Compound; Case; Functional; Remark; O K-edge XANES peak height (absolute cross section, peak 1 of 2) [Mb]; O K-edge XAS peak cross-section (peak 2 of 2) [Mb]
low-density amorphous InGaZnO₄ (4.75 g/cm³); "O atom (of a hydroxyl; neighbours In at 2.13 Å (which has 5 O), In at 2.14 Å (6 O); H at 0.965 Å; 0.96 Å from the defect) at interstitial H (charge +1; as a hydroxyl; nearest metals In at 2.6 Å, In at 2.7 Å, Zn at 3.0 Å, Zn at 3.6 Å and Zn at 3.8 Å), broadening of 1 eV, energy axis shifted so the ZnO peak matches experiment"; LAK with a full core hole on r²SCAN geometries; "not checked against measurements; a learned potential made the glass"; 1.75; 0.73